Task: estimate the PBEsol on HSE06 geometries result for a pair made of fluorine at an interstitial site and silicon-site boron in 4H-carborundum (4H polytype, charge -1, spin 1/2, on the quasi-cubic site of Si, about C1 symmetry, nucleus: Si with 4 C at 1.83 to 1.91 Å, 1.83 Å from the atom with the most spin) (remark: this charge is never the stable one; the isotropic part lacks core polarization).
Answer: isotropic ²⁹Si hyperfine coupling a -32.7 MHz and axial ²⁹Si hyperfine coupling b (A∥ = a + 2b) -0.94 MHz

Q: What does HSE06-D3(BJ)//r2SCAN+rVV10 give for the etch reaction CuI(s) + 2 pyridine(g) → CuI(py)2(g) (py = pyridine) of CuI bulk phase (space group F-43m) (remark: only r2SCAN+rVV10 has a lab check's verdict)?
A: The overall reaction energy per atom removed is 0.52 eV.

Q: What does r2SCAN+rVV10 give for a C atom (in C8H12Pt; bonded to 3 C) of reacted Pt(MeCp)Me3 (split into C9H15Pt (on N and Si) and H (on N)) on bare β-Si3N4(0001) (coverage 0.67 per nm²) (remark: the surface is metastable, as it has a lower form; other products may be lower)?
A: The shortest bond length C-C is 1.35 Å, the longest bond length C-C is 1.51 Å and the height above the adsorbate-free surface's top heavy atom is 1.9 Å.

Q: What does RPBE//rev-vdW-DF2 give for the formation of 2 SiH3_ads from Si2H6_ads on the Mo(110) surface initially covered with 2.3 × 10¹⁴ Cp per cm² (1.75 nm² surface supercell) (remark: an adsorbed state may be short-lived; it may split as it lands; the path may rise further; only an estimate, as no saddle converged; the reactant is unbound in this method, so this means little)?
A: The activation barrier from the adsorbed reactant is 0.30 eV.

Q: What does r2SCAN give for an In atom (with a share of the trapped electrons; neighbours O at 2.15, 2.25, 2.37 and 2.55 Å; nearest metal In at 3.16 Å; 2.63 Å from the defect) at interstitial H (charge -1; as a hydroxyl; nearest metals In at 2.6 Å, Ga at 2.6 Å, In at 2.6 Å, In at 2.6 Å and Ga at 2.9 Å) in amorphous phase of In-Ga-Zn-O with 3:2:1 cation stoichiometry (remark: not checked against measurements; a learned potential made the glass; it may ionize in a larger cell; metals trap two of the electrons, and in HSE06 such forms are almost never as stable as charge +1; without the cell's charged background, about 0.2 eV higher per unit of positive charge; with the core hole its sign may differ)?
A: The initial-state In 1s binding-energy shift (relative to its element's mean in the defect-free film) is 0.26 eV and the initial-state In 1s binding-energy shift (relative to the same atom without the defect) is -0.18 eV.

Task: estimate the rev-vdW-DF2 result for an ordered monolayer of the carboxylic acid C11H5F17O2 (R-COOH → RCOO* + ½ H2, R = 1H,1H,2H,2H-perfluorodecyl) on clean θ-TaN(0001) (Ta-terminated) (1-molecule cell, 3.36 molecules/nm²) (remark: this kind of calculation missed its lab check; a carboxylate has bent over, and binds through its carbon too).
Answer: monolayer thickness (from the uncoated surface's top atom to the molecules', not counting H) 13.6 Å

Q: What does r2SCAN give for an O atom (bonded to 1 In and 3 Zn; 2.86 Å from the defect) at an O vacancy holding two H (charge +2; as one H on metal and a hydroxyl; the missing O was bonded to 2 In and 1 Zn; nearest metals Zn at 1.9 Å, In at 2.0 Å, In at 2.0 Å, In at 3.2 Å and Zn at 3.9 Å) in a-In-Zn-O (cation ratio In:Zn = 1:2) (remark: such values missed their lab check; a learned potential made the glass; the sign means little, as η is near 1)?
A: The quadrupole coupling C_Q of ¹⁷O is -2.07 MHz and the field-gradient asymmetry η is 0.94.

Q: What does r2SCAN with semicore states give for an O atom (bonded to 3 In at 2.08 to 2.14 Å) in amorphous phase of In-Ga-Zn-O with 2:1:3 cation stoichiometry (pristine, quenched model 4) (remark: such values missed their lab check; a learned potential made the glass)?
A: The quadrupole coupling C_Q of ¹⁷O is 5.34 MHz.

Task: estimate the r2SCAN (VASP) result for Ni replacing Al at the coherent twin interface with (111) twin plane in Al3Sc (scandium trialuminide) (space group Pm-3m, no. 221) (mirror-type twin boundary) (remark: not checked against measurements).
Answer: segregation energy (on the site nearest the fault plane, negative if bound) -0.170 eV and change in the fault energy per 1% of sites (of the Al sites, estimated for a dilute random solution) 0.4 mJ/m²

Task: estimate the LAK with a full core hole on r2SCAN geometries result for the O atom (of those within 4 Å) whose 1s level changes most at an O vacancy (charge +2) in low-density a-InGaZnO4 (ρ = 5.24 g/cm³) (remark: such values missed their lab check; a learned potential made the glass; some sites aren't minima in HSE06; most sites include a lasting rearrangement of the glass).
Answer: centroid of the O K-edge absorption (over 528 to 548 eV, with 1 eV broadening, calibrated to ZnO's measured peak, highest of 35 sites) 538.99 eV, scatter (1σ) of the centroid of the O K-edge absorption (over 35 sites) 0.28 eV, centroid of the O K-edge absorption (over 528 to 548 eV, with 1 eV broadening, calibrated to ZnO's measured peak, mean over the 3 sites where it's bonded to 1 Ga and 2 Zn) 538.51 eV, centroid of the O K-edge absorption (over 528 to 548 eV, with 1 eV broadening, calibrated to ZnO's measured peak, mean over the 3 sites where it's bonded to 2 In and 1 Ga) 538.24 eV, centroid of the O K-edge absorption (over 528 to 548 eV, with 1 eV broadening, calibrated to ZnO's measured peak, mean over the 3 sites where it's bonded to 2 In, 1 Ga and 1 Zn) 538.32 eV and centroid of the O K-edge absorption (over 528 to 548 eV, with 1 eV broadening, calibrated to ZnO's measured peak, mean over the 4 sites where it's bonded to 2 In and 1 Zn) 538.21 eV

Q: What does rev-vdW-DF2//r2SCAN+rVV10 give for the reaction Mg(tfac)2* → Mg vacancy + Mg(tfac)2(g) (tfac = trifluoroacetylacetonate) at a top Mg atom (originally bonded to 5 F) on (110)-oriented MgF2 surface (surface unit cell of 1.58 nm²) (remark: not checked against measurements; a state may be metastable)?
A: The desorption energy of the etch product is 3.64 eV.

Task: estimate the rev-vdW-DF2 result for the reaction Cu(P(CH3)3)(Cp)* → Cu(P(CH3)3)* + (Cp)* on Cu(111) (remark: this method missed its lab check; no saddle, as the path falls straight to the products).
Answer: energy of the proposed path's top above the adsorbed reactant 0.03 eV and energy of the proposed path's top relative to the gas-phase reactant -1.68 eV

Task: estimate the r2SCAN result for an In atom (bonded to 6 O; to 5 O without the defect; 3.14 Å from the defect) at an O vacancy (charge +2; the missing O was bonded to 4 In; nearest metals In at 2.2 Å, In at 2.6 Å, In at 2.7 Å, In at 3.1 Å and In at 3.6 Å) in amorphous In-Ga-Zn oxide (In:Ga:Zn = 3:1:1) (remark: not checked against measurements; a learned potential made the glass; without the cell's charged background, about 0.2 eV higher per unit of positive charge; with the core hole its sign may differ).
Answer: initial-state In 1s binding-energy shift (relative to its element's mean in the defect-free film) 0.30 eV and initial-state In 1s binding-energy shift (relative to the same atom without the defect) -0.15 eV

Q: What does rev-vdW-DF2 give for Ir(CH2CHCH2)(CO)3 on CH2CHCH2-precovered Ir(211) (2.2 CH2CHCH2/nm²) (1.82 nm² surface supercell) (remark: it may split as it lands)?
A: The shortest bond from adsorbate Ir to surface Ir is 2.62 Å, the shortest bond from adsorbate C to surface Ir is 1.97 Å, the longest C-C bond length within the adsorbate is 1.50 Å, the longest Ir-C bond length within the adsorbate is 2.18 Å and the longest C-O bond length within the adsorbate is 1.19 Å.

Q: What does HSE06 give for yttrium-site copper in C-type yttrium sesquioxide (on Y bonded to 6 O at 2.28 Å on average, magnetization 1 μB per cell at charge -1 and 0 μB per cell at charge -2) (remark: it has rearranged away from the named sites)?
A: The transition level above valence band (-1/-2) is 3.48 eV and the transition level below conduction band (-1/-2) is 2.17 eV.

Q: What does r2SCAN give for an In atom (bonded to 5 O; 3.97 Å from the defect) at an O vacancy holding one H (charge -1; as H on metal; the missing O was bonded to 1 In, 1 Ga and 2 Zn; nearest metals Ga at 1.7 Å, Zn at 1.9 Å, Zn at 1.9 Å, In at 2.6 Å and Ga at 3.2 Å) in amorphous phase of In-Ga-Zn-O with 4:2:3 cation stoichiometry (remark: not checked against measurements; a learned potential made the glass; metals trap two of the electrons, and in HSE06 such forms are almost never as stable as charge +1; without the cell's charged background, about 0.2 eV higher per unit of positive charge; with the core hole its sign may differ)?
A: The initial-state In 1s binding-energy shift (relative to its element's mean in the defect-free film) is 0.19 eV and the initial-state In 1s binding-energy shift (relative to the same atom without the defect) is 0.02 eV.

Task: estimate the r2SCAN-D4//rev-vdW-DF2 result for solid Ga(C9H15O2)3 (C9H15O2 has SMILES CCCCC(C(C)=O)=C(C)[O-]) (molecular crystal, SG P-1, 2 f.u./primitive cell, hypothetical packing modeled on the Co analog) (remark: the same calculation in rev-vdW-DF2 missed its lab check on differences between like compounds).
Answer: static sublimation energy (no vibrations) 179.1 kJ/mol, sublimation enthalpy at 298 K (estimated as the static energy minus 2RT) 174.1 kJ/mol and D4 dispersion part of the static sublimation energy 112.8 kJ/mol

Task: estimate the HSE06 result for a pair made of hafnium-site gallium and zirconium-site aluminum in HfZrO4 (hafnium zirconate) (space group Pc, no. 7) (polar orthorhombic phase, Hf and Zr in alternate (001) planes, charge -1, spin 1/2, about C1 symmetry, nucleus: O with 2 Zr at 2.01 to 2.24 Å and 1 Hf at 2.13 Å, 2.63 Å from the atom with the most spin) (remark: this charge is never the stable one).
Answer: isotropic ¹⁷O hyperfine coupling a -12.0 MHz, axial ¹⁷O hyperfine coupling b (A∥ = a + 2b) -9.75 MHz, quadrupole coupling eQVzz/h of ¹⁷O 1.63 MHz, field-gradient asymmetry η 0.42, net spin on the atom (in its Voronoi cell) 0.054 electrons and net s spin on the atom (in its PAW sphere) 0.002 electrons

Task: estimate the binary-encounter-Bethe (BEB) theory on Hartree-Fock orbitals with an ωB97M-V threshold result for gaseous CrBr (name: chromium monobromide) (remark: not checked against measurements).
Answer: electron energy at the peak of the ionization cross section 65 eV

Task: estimate the HSE06 ΔSCF on r2SCAN+rVV10 geometries result for a Si atom (in Cl5Si2; bonded to 3 Cl and Si) of the adsorbed product of the step O-H* + Si2Cl6 → O-Si(SiCl3)Cl2* + HCl (SiCl3 = trichlorosilyl) on dimerized Ge(100) (2×1) fully covered by OH/H pairs, one per dimer, with the OH groups in line along one side of the row (adsorbed at an areal density of 0.78/nm²) (remark: not checked against measurements; the product may have lower forms).
Answer: core-level Si 2p3/2 binding-energy shift (relative to Si bonded to 3 Cl and Si in gaseous Si2Cl6) -1.29 eV

Task: estimate the r2SCAN+rVV10 result for Hf0.5Zr0.5O2 with the monoclinic P21/c structure and dual cation substitution by Al (3.12%) and P (3.12%) (fully relaxed, single Hf15Zr15AlPO64 SQS).
Answer: monoclinic angle 99.5 degrees and volume per cation site 34.65 Å³

Task: estimate the PBE0-D4//rev-vdW-DF2 result for solid Mg(C12H27N2Si)2 (C12H27N2Si has SMILES CC(C)(C)[N-][Si](C)(C)CN1CCCCC1) (molecular solid crystallizing in P21/c, primitive cell containing 4 formula units) (remark: the same calculation in rev-vdW-DF2 missed its lab check on differences between like compounds).
Answer: static sublimation energy (no vibrations) 127.7 kJ/mol, sublimation enthalpy at 298 K (estimated as the static energy minus 2RT) 122.7 kJ/mol and D4 dispersion part of the static sublimation energy 151.5 kJ/mol

Task: estimate the r2SCAN+rVV10 result for a surface O atom (bonded to Si, and to V of the adsorbate; 0.1 Å above the adsorbate-free surface's top heavy atom) beside the adsorbed product of the step O-VOCl2* + NH3 → O-VOCl(NH2)* + HCl (earlier: VOCl3 binds at O-H and loses Cl as HCl) on (101)-oriented α-cristobalite SiO2 with a single-silanol surface concentration of 4.9 × 10¹⁴ cm⁻² (adsorbed at an areal density of 0.61/nm²) (remark: the product may have lower forms).
Answer: bond length O-Si 1.63 Å and bond length O-V (to the adsorbate) 1.75 Å

Task: estimate the HSE06 result for a pair made of nitrogen-site phosphorus and gallium-site iron in alpha-gallium mononitride (charge +1, spin 2, about C3v symmetry, nucleus: N with 1 Fe at 1.91 Å and 3 Ga at 1.96 to 1.98 Å, 1.91 Å from the atom with the most spin, mean of 3 alike) (remark: may be spin-contaminated).
Answer: isotropic ¹⁴N hyperfine coupling a 3.95 MHz, axial ¹⁴N hyperfine coupling b (A∥ = a + 2b) 0.84 MHz, quadrupole coupling eQVzz/h of ¹⁴N 0.65 MHz, field-gradient asymmetry η 0.75, net spin on the atom (in its Voronoi cell) 0.128 electrons and net s spin on the atom (in its PAW sphere) 0.006 electrons

Task: estimate the r2SCAN with HSE06 band edges result for aluminum-site zinc in InAl3As4 (space group P-43m, no. 215) (atomically ordered alloy) (remark: may be too deep; only probably shallow; this method missed its lab check).
Answer: transition level above valence band (0/-1) 0.16 eV and transition level below conduction band (0/-1) 1.99 eV

Task: estimate the r2SCAN result for an In atom (neighbours O at 2.09, 2.11, 2.11 and 2.14 Å; H at 1.99 Å; nearest metal In at 3.14 Å; 1.99 Å from the defect) at an O vacancy holding one H (charge 0; as H on metal; the missing O was bonded to 1 In and 2 Ga; nearest metals In at 2.1 Å, Ga at 2.1 Å, Ga at 2.2 Å, Ga at 3.1 Å and In at 3.4 Å) in amorphous In-Ga oxide (In:Ga = 1:1) (remark: not checked against measurements; a learned potential made the glass; this method's Ga and In couplings were 30 to 70% too small in two measured radicals; the isotropic part lacks core polarization; this form is never the stable one in HSE06).
Answer: isotropic ¹¹⁵In hyperfine coupling 102 MHz, principal ¹¹⁵In hyperfine value (smallest in size) 95.0 MHz, principal ¹¹⁵In hyperfine value (middle in size) 96.0 MHz and principal ¹¹⁵In hyperfine value (largest in size) 115 MHz

Task: estimate the HSE06 result for Fe on Be's site in wurtzite BeO (space group P63mc) (remark: less sure for a partly filled d or f shell; a charge may not be stable; the host's gap may be too narrow; this method missed its lab check).
Answer: transition level above valence band (-2/-3) 9.36 eV and transition level below conduction band (-2/-3) 0.21 eV

Q: What does r2SCAN+rVV10 give for the ligand transfer F* + NbCl5 → Cl* + NbFCl4, which hands Cl to a top La atom (originally bonded to 9 F) on (0001)-oriented LaF3 surface (surface unit cell of 1.33 nm²)?
A: The Cl-La distance at the transition state (a bond that the reaction forms) is 2.76 Å, the Nb-F distance at the transition state (a bond that the reaction forms) is 2.02 Å, the Nb-Cl distance at the transition state (a bond that the reaction breaks) is 3.37 Å, the F-La distance at the transition state (a bond that the reaction breaks, shorter of two) is 2.52 Å, the F-La distance at the transition state (a bond that the reaction breaks, longer of two) is 2.55 Å and the lower bound on the transition state's imaginary frequency is 47 cm-1.

Task: estimate the PBEsol on r2SCAN geometries result for rhenium diffusion by exchange with a vacancy in ScAl (space group Pm-3m, no. 221) (substituting for Al, as a complex with a vacant Al site) (remark: not checked against measurements).
Answer: solute-vacancy binding energy (positive if they attract) -0.03 eV

Q: What does HSE06 give for a Si dangling bond (backed by two Si and one O) with added F near the interface of Al-doped HfO2/SiO2 on Si(001) (0.6 Å into the Si from interface 1, the upper (001) face of Si against SiO2) (remark: one site in one model; shallow levels aren't counted; a lower structure may be missing)?
A: The stable charge across the gap of Si is 0.00 e.

Task: estimate the r2SCAN-D4//ωB97X-D3(BJ) result for the gas-phase dissociative ionization e⁻ + AlMe(NMe2)2 → AlMe(NMe2) + NMe2⁺ (rearranged) + 2 e⁻ (remark: not checked against measurements).
Answer: thermochemical threshold energy at 0 K 9.58 eV

Q: What does r2SCAN ΔSCF on r2SCAN+rVV10 geometries give for an N atom (in a molecule with no bond to the surface; bonded to H and 2 C) of intact adsorbed imidazole on dimerized Si(100) (2×1) fully covered by OH/H pairs, one per dimer, with the OH groups in line along one side of the row (adsorbed at an areal density of 0.85/nm²) (remark: the surface is metastable, as it has a lower form)?
A: The core-level N 1s binding energy (from the vacuum level of the adsorbate-free surface, calibrated to one measured line) is 406.18 eV.